We ran r2SCAN molecular dynamics on one impact of a neutral 35 eV Ar atom on (100)-oriented Si slab with a 2×1 reconstruction and every dimer atom singly terminated by Br (incident along the normal, aimed at a point 0.1 Å from the highest Si atom, on a line that passes 0.77 Å from Br 2.1 Å above the top and 0.10 Å from Si at the top, slab at 0 K, depths below the host's highest atom, negative above it) (remark: one trajectory, not a mean) and found that its change in potential energy ΔU at t = 163.7 fs is 19.95 eV and its change in potential energy ΔU at t = 499.7 fs is 14.30 eV.